| formula | space group | case | method | remark | mean distance to the nearest neighbour [Å] | distance between the film's outermost nuclei [Å] | shortest distance between two atoms [Å] |
|---|---|---|---|---|---|---|---|
| orthorhombic Mn$_{2}$La$_{3}$N$_{5}$ | Immm | (100)-oriented surface, 7.2 Å thick film | DFT-PBEsol | not the ground state | 2.030 | 5.786 | 1.811 |
| Tl2ZnF4 | I4/mmm | (100) surface, 8.2 Å film | DFT-HSE06 | - | 2.193 | 7.156 | 1.921 |
| L21 InAu$_{2}$Er | - | (110)-oriented surface, 4.9 Å thick film | DFT-PBEsol | - | 2.898 | 2.532 | 2.891 |
| rhombohedral Pt$_{4}$B | R$\bar{3}$m | (0001)-oriented surface, 21.0 Å thick film | DFT-r2SCAN | - | 2.278 | 18.85 | 2.146 |
| tetragonal UPS | P4/nmm | (100)-oriented surface, 14.8 Å thick film | DFT-PBEsol | - | 2.626 | 13.22 | 2.532 |
| monoclinic SnAuSbTe$_{3}$ | P2$_{1}$/m | (010)-oriented surface, 4.3 Å thick film | DFT-PBEsol | - | 2.754 | 3.128 | 2.668 |
| Ca2Au2Zn | P4/mbm | (100) surface, 7.3 Å film | DFT-r2SCAN | - | 2.799 | 6.211 | 2.672 |
| monoclinic Au$_{6}$Pd$_{3}$Mn$_{2}$ | C2/m | (100)-oriented surface, 8.6 Å thick film | DFT-PBEsol | - | 2.740 | 8.106 | 2.689 |
| hexagonal Al$_{3}$ZnLa$_{3}$Si$_{2}$ | P$\bar{6}$2m | (10$\bar{1}$0)-oriented surface, 12.5 Å thick film | DFT-r2SCAN | - | 2.785 | 11.44 | 2.569 |
| tetragonal RuPdSrGe$_{2}$ | I$\bar{4}$m2 | (100)-oriented surface, 6.3 Å thick film | DFT-r2SCAN | - | 2.578 | 4.642 | 2.376 |
| tetragonal Mg$_{3}$Ba$_{4}$ | I4/mmm | (101)-oriented surface, 12.5 Å thick film | DFT-PBEsol | - | 3.508 | 12.17 | 3.139 |
| VCo3Ni4 | I4/mmm | (100) surface, 8.6 Å film | DFT-r2SCAN | doubtful | 2.416 | 7.099 | 2.377 |
| rhombohedral W$_{6}$Ta | R$\bar{3}$ | (10$\bar{1}$0)-oriented surface, 3.4 Å thick film | DFT-r2SCAN | - | 2.523 | 2.591 | 2.436 |
| rhombohedral HgMgI$_{2}$ | R$\bar{3}$m | (11$\bar{2}$0)-oriented surface, 10.2 Å thick film | DFT-r2SCAN | - | 2.901 | 8.772 | 2.706 |
| chalcopyrite BeGeAs$_{2}$ | - | (110)-oriented surface, 15.3 Å thick film | DFT-HSE06 | - | 2.282 | 13.79 | 2.197 |
| PtSn2 | P21/c | (100) surface, 12.1 Å film | DFT-r2SCAN | - | 2.632 | 9.860 | 2.601 |